formula	symmetry	method	calculated direct gap Eg^dir [eV]	calculated Eg (with SOC) [eV]
tetragonal NaLaTiO4	P4/nmm	HSE06	4.37	4.25